[DFT (PBE)] CuAu-I-type PtMn, input structure: Cmmm, pressure: 10 GPa (remark: doubtful: it includes the strain energy of another functional's geometry): relative enthalpy ΔH (vs. CsCl-type) = -30.48 meV/atom
[MEAM (force field)] L11 PtCu, under 12 GPa: relative enthalpy ΔH (vs. CsCl-type) = -87.24 meV/atom
[PET-MAD-S 1.6 (machine-learned potential)] WRe (Cmmm), at 16 GPa: relative enthalpy ΔH (vs. CsCl-type) = 35.20 meV/atom
[MEAM (force field)] CoFe (No. 166), under 7.5 GPa: relative enthalpy ΔH (vs. CsCl-type) = -30.63 meV/atom